Computed values

Crystal	Symmetry	Case	Theory	Work function [eV]
cubic SrPt$_{4}$Ag	F$\bar{4}$3m, No. 216	(110) slab, SrPt$_{2}$Ag termination above 2 Pt	r2SCAN	3.40